DFT results

1. NbO4V in Pmn2_1, No. 31, under uniaxial strain of +0.75% in the [010] direction: GGA-PBEsol atomic volume 10.9 Å^3/atom
2. As2In3Sb in Cm, No. 8: r²SCAN atomic volume 30.7 Å^3/atom
3. GaInS3 in I4/mcm, No. 140: r²SCAN atomic volume 20.4 Å^3/atom
4. Ti2NbAlC2 in P3m1, at 6 GPa: GGA-PBE atomic volume 12.6 Å^3/atom